Computed values

GAM gives Ga5AlP2As4 in R3 (+3.6% uniaxial strain parallel to [1-100]) a volume of 24 A^3/atom.

SOGGA gives ordered In0.4Ga0.6P0.8Sb0.2 in R3m (+0.8% (0001) biaxial strain) a volume of 24 A^3/atom.

r2SCAN meta-GGA gives CoPt2Ni2 in I4mm a volume of 13 A^3/atom.

rVV10 predicts that ZnN2F2 in C2/m (at p = 1 GPa) has a volume of 14 A^3/atom.

rVV10 predicts that YbIn2Sb2 in P-3m1 (remark: doubtful: it relaxed to a cell whose proportions differ from the given one's by over 8%) has a volume of 33 A^3/atom.

DFT-LDA predicts that thortveitite-type scandium pyrogermanate has a volume of 12 A^3/atom.

SevenNet-0 (machine-learned potential) predicts that SrCaAu2Ga2 in P-3m1 (+1.5% uniaxial strain along [1-100]) has a volume of 24 A^3/atom.

DFT (PBEsol) gives CaCu2SiSe4 in I-42m a volume of 23 A^3/atom.

r2SCAN+rVV10+SOC predicts that Pb2MgSnSe4 in P2/m (+1.5% uniaxial strain along [010]) has a volume of 26 A^3/atom.

HSE06 hybrid DFT gives MnGaGe in P4/nmm a volume of 17 A^3/atom.

DFT (PBEsol) gives SnCoGe in F-43m a volume of 17 A^3/atom.

r2SCAN meta-GGA gives MnPd2Cu in Fm-3m a volume of 14 A^3/atom.